At the r²SCAN+rVV10 level, the reaction [C5H14NSi]* + SiH2(NEt2)2 → NEt2* + [C5H14NSi]SiH2(NEt2)* (SiH2(NEt2)2 = bis(diethylamino)silane) at a full inhibitor layer of (dimethylamino)trimethylsilane (bound by SiMe3(NMe2) → SiC5H14N* + ½ H2; 2.0 per nm²) on bare W(110) surface (simulation cell cross-section 1.48 nm²) (remark: not checked against measurements; from a constrained structure, not a true saddle) shows a transition-state energy (relative to the separated reactants) of 3.34 eV and an activation barrier (from the adsorbed state) of 3.98 eV.
At the r²SCAN-D4//ωB97X-D3(BJ) level, gaseous RuMe2 (name: dimethylruthenium) (remark: not checked against measurements; an electronic state is unsure) shows a vertical ionization energy of 7.32 eV.
According to DD-RSH-CAM, interstitial Cu in BN in F-43m (remark: a lower state may be missing; not converged with the cell's size; less sure for a partly filled d or f shell; this method missed its lab check) has a transition level above valence band (+1/-1) of 4.58 eV and a transition level below conduction band (+1/-1) of 1.96 eV.
According to HSE06 ΔSCF on r²SCAN+rVV10 geometries, a surface Zn atom (bonded to 3 O, and to C and Zn of the adsorbate; 1.4 Å below the adsorbate-free surface's top heavy atom) beside intact adsorbed ZnEt2 on bare amorphous InGaZnO4 (coverage 0.86 per nm²) (remark: its lab check passed, but had no case like this; one small patch, and a learned potential made the glass; at best metastable, as a reacted form is lower) has a core-level Zn 2p3/2 binding-energy shift (relative to the substrate's own line) of 0.21 eV.
At the HISS level, a Be substitutional on Si in 4H-SiC (h configuration on the Si sublattice, M(q = -1) = 1 μ_B, M(q = -2) = 0 μ_B) (remark: such values missed their lab check) shows an emission width at 0 K (electron capture at charge -1) of 0.55 eV and an emission width at 0 K (hole capture at charge -2) of 0.45 eV.
At the GGA-PBEsol level, the perovskite polymorph of SrTiO₃ ((001) thin film at a biaxial misfit strain of -0.5%, Cm symmetry, a ≤ b in pseudocubic notation) (remark: not checked against measurements; functionals disagree on whether it's polar; its symmetry isn't settled; omits the quantum motion that keeps real SrTiO3 non-polar) shows a mean polar displacement of Ti along a of 0.027 Å, a mean polar displacement of Ti along b of 0.000 Å and a mean polar displacement of Ti along c of 0.061 Å.
At the r²SCAN+rVV10 level, (Ca, Zr)-codoped w-AlN with Ca on 12.5% and Zr on 12.5% of cation sites (unstressed, disorder represented by a single Al₃₆Ca₆Zr₆N₄₈ quasirandom cell) (remark: this method missed its lab check) shows an optical permittivity perpendicular to c of 4.90 and an optical permittivity along c of 5.11.
According to r²SCAN+rVV10, rutile TiO₂ with 2 Ba_Ti and 2 V_O per 8-f.u. cell (lowest in energy of the arrangements tried, cell shape and volume relaxed, space group C2) (remark: not checked against measurements; the rutile cell is probably only metastable; the rutile cell is partly reconstructed; functionals give different space groups; the structure is a saddle, not a minimum) has an effective coordination number of Ba of 7.5, a largest displacement of Ba from its ideal site of 0.75 Å and a largest displacement of O from its ideal site of 1.03 Å.